First-principles data

## Y3Si5 (Fdd2), (001) surface, ending in 2 Si over Si and, on the other side, ending in 2 Si over 3 Y
r2SCAN results
mean surface energy: 1.01 J/m²
mean tensile surface stress averaged over directions: 1.4 N/m